TlCu2Se2 (I4/mmm) by r²SCAN → band centre from the Fermi level (filled shells, Se 4p) -3.30 eV
Fr2Ag2ZrSe4 (C222, no. 21) by r²SCAN+rVV10 → nearest neighbours (Zr–Se) 2.55 Å, nearest neighbours (Ag–Se) 2.68 Å, nearest neighbours (Fr–Se) 3.73 Å
GaAl5 (P-3m1, no. 164) by r²SCAN → interband ε2 (3 eV) 6.7, interband ε2 (5 eV) 1.3
YHBrCl (R3m) by r²SCAN+rVV10 → field gradient Vzz (Br) 4.91 ×10²¹ V/m², field gradient's asymmetry (Br) 0.00, quadrupole coupling size (Br) 36.6 MHz, highest NQR line (Br) 18.3 MHz, field gradient Vzz (Cl) 0.45 ×10²¹ V/m², field gradient's asymmetry (Cl) 0.00